Computed values

rev-vdW-DF2 predicts that CN-covered Rh(100) (slab area 1.16 × 10⁻¹⁴ cm² per cell) has an average formation energy per adsorbate at a coverage of 0.9 nm⁻², relative to gas-phase CH₄, NH₃ and H₂ of 1.44 eV, an average formation energy per adsorbate at a coverage of 3.4 nm⁻², relative to gas-phase CH₄, NH₃ and H₂ of 1.50 eV, an average formation energy per adsorbate at a coverage of 5.2 nm⁻², relative to gas-phase CH₄, NH₃ and H₂ of 1.59 eV, an average formation energy per adsorbate at a coverage of 6.9 nm⁻², relative to gas-phase CH₄, NH₃ and H₂ of 1.70 eV, an average formation energy per adsorbate at a coverage of 8.6 nm⁻², relative to gas-phase CH₄, NH₃ and H₂ of 2.16 eV and an average formation energy per adsorbate at a coverage of 10.3 nm⁻², relative to gas-phase CH₄, NH₃ and H₂ of 2.44 eV. r²SCAN+rVV10//rev-vdW-DF2 predicts that an adlayer of CH3O on Ir(100) (1.19 nm² cell) has an average formation energy per adsorbate at a coverage of 0.8 nm⁻², relative to gas-phase CH₄, H₂O and H₂ of 0.53 eV, an average formation energy per adsorbate at a coverage of 2.5 nm⁻², relative to gas-phase CH₄, H₂O and H₂ of 0.54 eV, an average formation energy per adsorbate at a coverage of 4.2 nm⁻², relative to gas-phase CH₄, H₂O and H₂ of 0.57 eV, an average formation energy per adsorbate at a coverage of 5.0 nm⁻², relative to gas-phase CH₄, H₂O and H₂ of 0.60 eV, an average formation energy per adsorbate at a coverage of 6.7 nm⁻², relative to gas-phase CH₄, H₂O and H₂ of 0.64 eV and an average formation energy per adsorbate at a coverage of 7.6 nm⁻², relative to gas-phase CH₄, H₂O and H₂ of 0.76 eV.